Formula	Symmetry	Case	Method	Remark	Result
Hf2GeSiO8	No. 82	neutral hafnium monovacancy (site 2 of 2), 24-atom supercell, referenced to the pure elements	MACE-MPA-0 (machine-learned potential)	-	defect formation energy 16.48 eV
BaCaTi2O6	No. 121	-	DFT-LDA	-	volume 11.6 Å³ per atom
GeO2	-	(001) film, about 11 Å thick, with Se for the outermost O	PBE+D3(BJ)	-	electron affinity 5.07 eV
TiSi4C5	No. 160	-	r2SCAN meta-GGA	-	lattice constant a 3.116 Å; lattice constant c 38.78 Å
In2GaSbAs2	No. 156	neutral arsenic-on-gallium antisite, 24-atom supercell, referenced to the pure elements	PBEsol+D3(BJ)	doubtful: it includes the strain energy of another functional's geometry	defect formation energy 1.23 eV
litharge (PbO)	-	two-dimensional structure, 3L	DFT-LDA	-	ionization potential 4.54 eV
Ge2ZrTiO8	No. 10	-	GGA-PBEsol	-	mean distance from Ge to its 6 nearest neighbours 1.925 Å
TiAl(110) slab	No. 47	film thickness 9.5 Å	GGA-PBEsol	-	work function 4.36 eV
Ba2ZrTiO6	No. 225	neutral barium self-interstitial, 30-atom supercell, referenced to the pure elements	GGA-PBEsol	doubtful	defect formation energy 9.76 eV
L12 TaIr3(111) slab	-	film thickness 4.5 Å	GGA-PBE	-	work function 4.87 eV
C15 CaPd2	Fd-3m	neutral Pd vacancy, 24-atom cell	GGA-PBEsol	-	mean outward shift of the defect site's first shell of neighbours -0.033 Å; largest shift of a host atom 0.033 Å
NbRu2Al	No. 225	-	DFT-LDA	-	energy of formation -0.64 eV per atom